r2SCAN on HSE06 geometries predicts that the point defect $\mathrm{Te_{O}}$ in monoclinic HfO$_{2}$ [P2$_{1}$/c] (charge +1, spin 1/2, on the O site with 3 Hf at a mean 2.08 Å, about C1 symmetry, nucleus: O with 4 Hf at 2.17 to 2.26 Å, 2.85 Å from the atom with the most spin) (remark: this charge is never the stable one; in a test radical the isotropic part was over 25% off the all-electron value) has a ¹⁷O Fermi contact term of -34.5 MHz and an anisotropic ¹⁷O hyperfine coupling constant b (A∥ = a + 2b) of -8.33 MHz.